{"compound": "TiRh2", "space_group": "Cmmm, No. 65", "system": "biaxially strained by +0.5% in the (001) plane", "method": "BEEF-vdW", "cell volume per atom [Å^3/atom]": 14.7}
{"compound": "Ba3Mg3AsN2H3", "space_group": "R3, No. 146", "method": "GGA-PBEsol", "cell volume per atom [Å^3/atom]": 18.4}